Simulation summary

SrNiSO6 [P312], +1% biaxial strain in the (0001) plane | HSE06 | length of lattice vector a 4.724 Å | lattice parameter c 5.338 Å | crystal density 4.417 g/cm^3 | average nearest-neighbor distance ⟨dNN⟩ 1.768 Å | minimum distance from Ni to its nearest neighbors 1.860 Å | maximum distance from Ni to its first-shell neighbors 1.860 Å